{"formula": "M-phase (P21/c) Hf₀.₅Zr₀.₅O₂ (011) film with 8 layers of metal ions and vacuum on both sides", "case": "alternating Hf/Zr planes, 3 extra O in peroxide form per face per 38 Å² cell", "xc": "r2SCAN+rVV10", "remark": "not checked against measurements", "mean nearest-neighbor cation–anion distance in cation layer 1 from the face with higher E_vac [Å]": 2.133, "mean nearest-neighbor cation–anion distance in cation layer 2 from the face with higher E_vac [Å]": 2.139, "mean nearest-neighbor cation–anion distance in cation layer 3 from the face with higher E_vac [Å]": 2.140, "mean nearest-neighbor cation–anion distance in cation layer 4 from the face with higher E_vac [Å]": 2.135, "mean nearest-neighbor cation–anion distance in cation layer 5 from the face with higher E_vac [Å]": 2.133, "mean nearest-neighbor cation–anion distance in cation layer 6 from the face with higher E_vac [Å]": 2.142}
{"formula": "free-standing rhombohedral (R3) HfO₂(111) slab with 5 cation layers", "case": "indexed on a 5.1 × 5.1 × 5.1 Å cell, with 2 × (O replaced by 2 F) on each face per 44 Å² cell, faces named by its polarization as cut", "xc": "r2SCAN+rVV10", "remark": "not checked against measurements; the film left that phase as it relaxed, and what it became depends on the search", "mean cation–anion bond length in cation layer 1 (numbered from the positively polarized face) [Å]": 2.063, "mean cation–anion bond length in cation layer 2 (numbered from the positively polarized face) [Å]": 2.102, "mean cation–anion bond length in cation layer 3 (numbered from the positively polarized face) [Å]": 2.104, "mean cation–anion bond length in cation layer 4 (numbered from the positively polarized face) [Å]": 2.102, "mean cation–anion bond length in cation layer 5 (numbered from the positively polarized face) [Å]": 2.063}